Calculated properties

Task: estimate the PBE result for rhombohedral KNbO3 (+1.6% equibiaxial strain in (0001)).
Answer: lowest optical phonon at the zone centre (negative if imaginary) 158.9 cm⁻¹

Q: What does EAM (force field) give for MoCo2 [Fd-3m] (-1.2% equibiaxial strain in (001))?
A: The energy relative to the unstrained cell is 2.769 meV/atom and the mean in-plane stress, positive in tension is -2.874 GPa.

Task: estimate the MACE-MPA-0 (machine-learned potential) result for TiTaSi2 [Immm] (+1% equibiaxial strain in (010)).
Answer: energy relative to the unstrained cell 2.932 meV/atom and mean in-plane stress, positive in tension 2.996 GPa

Q: What does LDA give for InBiGaAlSb4 [Ama2]?
A: The density of states within about 0.4 eV of the Fermi level is 0.263 states/eV per atom.

Task: estimate the LDA result for CdIn2HfO6 [P-6m2].
Answer: formation energy -2.05 eV per atom

Q: What does PBEsol give for SnSi2O6 [C2]?
A: The volume is 14.1 Å³ per atom.

Task: estimate the PBE result for NbMoV2O8 [Pmmm] (+1.6% biaxial strain in the (001) plane).
Answer: volume 11.3 Å³ per atom

Q: What does PBEsol give for MoSiC2 [P-4m2] (+2% equibiaxial strain in (001))?
A: The strain normal to the (001) plane is -1.978 %.

Task: estimate the r2SCAN+rVV10 result for Cr3PbP [P-421m] (using the Cr3SnP cell parameters) (remark: doubtful).
Answer: density of states within about 0.2 eV of the Fermi level 0.443 states/eV per atom, spin polarisation near the Fermi level 47.06 % and largest spin moment on one atom 3.169 μB

Task: estimate the PET-OMat-S (machine-learned potential) result for Li16TaNbP8O [R3].
Answer: volume 16.1 Å³ per atom

Task: estimate the PBEsol result for Ta2AsP [Imm2] (-3% equibiaxial strain in (001)).
Answer: density of states within about 0.2 eV of the Fermi level 0.132 states/eV per atom, energy relative to the unstrained cell 35.60 meV/atom and mean in-plane stress, positive in tension -11.78 GPa

Task: estimate the optB88-vdW result for 1T-TiSe2.
Answer: lowest optical phonon at the zone centre (negative if imaginary) 115.8 cm⁻¹

Task: estimate the PBEsol result for Mg3SeTe2 [Imm2].
Answer: lowest optical phonon at the zone centre (negative if imaginary) 48.59 cm⁻¹

Task: estimate the PBE result for antifluorite Li2Te [Fm-3m] (at p = 1.5 GPa).
Answer: hole mass (harmonic mean over directions) 0.452 m_e

Task: estimate the PBEsol result for α-Li3AlH6.
Answer: lowest optical phonon at the zone centre (negative if imaginary) 188.4 cm⁻¹, mean electronic relative permittivity 3.982, long-wavelength refractive index (mean over directions) 1.995 and birefringence (extraordinary less ordinary index) -0.040

Task: estimate the PET-OMat-S (machine-learned potential) result for L12 Ni3Si ((001) biaxial strain, ε∥ = +2%, ε⊥ = 0).
Answer: lowest optical phonon at the zone centre (negative if imaginary) 170.3 cm⁻¹

Task: estimate the PET-MAD-S 1.6+D3(BJ) (machine-learned potential) result for ZnSiO3 [C2/m] (+3% axial strain in the [010] direction).
Answer: lowest optical phonon at the zone centre (negative if imaginary) 98.90 cm⁻¹

Q: What does PBE+D3 give for CaGe2 [I4/mmm] (remark: doubtful: it includes the strain energy of another functional's geometry)?
A: The energy relative to the R-3m structure is 175.0 meV/atom.

Q: What does PBEsol give for HfTaGe2Si2 [C2]?
A: The mean distance from the Hf site to its 14 nearest neighbours is 2.935 Å.

Task: estimate the PBEsol result for Al4Se3S [P3m1].
Answer: theoretical smallest direct gap 2.057 eV

Task: estimate the GW (G0W0 from PBE) result for Ge3SiO8 [C2/m] (under uniaxial strain of -2.4% in the [100] direction, other dimensions fixed).
Answer: theoretical band gap 4.96 eV

Task: estimate the PBEsol+D3 result for CO2 [C2/c].
Answer: theoretical smallest direct gap 6.991 eV

Q: What does PET-OMat-S (machine-learned potential) give for PtNiSi4 [R-3m] (remark: without LO-TO splitting)?
A: The highest zone-center phonon is 361 cm⁻¹.

Q: What does LDA give for Cd2Zn3S3Se2 [R3m] (+1.5% uniaxial strain along [0001])?
A: The volume is 22.4 Å³ per atom.

Task: estimate the LDA result for HfTi3C3N [R3m] (remark: doubtful: it includes the strain energy of another functional's geometry).
Answer: formation energy -1.36 eV per atom

Q: What does PBEsol give for Ni7Pd [Fm-3m]?
A: The theoretical band gap is 0.00 eV.

Q: What does PBE give for Rb2SrPbBr6 [P21/c]?
A: The electron effective mass is 0.39 electron masses.

Q: What does PBEsol give for HfTi3O8 [Cm] (+2.25% shear strain between [100] and [010])?
A: The energy relative to the unstrained cell is 0.700 meV/atom and the shear stress is 0.800 GPa.

Q: What does PBE give for CrGa4 [C2/m] (+2% equibiaxial strain in (001))?
A: The lattice constant a is 9.250 Å, the lattice constant b is 3.892 Å, the lattice constant c is 6.224 Å, the density is 6.647 g/cm³, the mean distance to the nearest neighbour is 2.729 Å and the shortest distance from Cr to its first shell of neighbours is 2.802 Å.

Q: What does PBE+D3(BJ) give for CdI2-type HfSe2 (shear strain of +3.6% between the [11-20] and [0001] directions) (remark: without LO-TO splitting)?
A: The highest zone-center phonon is 220 cm⁻¹.

Task: estimate the HSE06@PBE result for anti-Ruddlesden-Popper Sr4P2O [I4/mmm].
Answer: theoretical band gap 2.06 eV

Q: What does HSE06@PBE give for MoSeTe [P3m1]?
A: The theoretical smallest direct gap is 1.327 eV.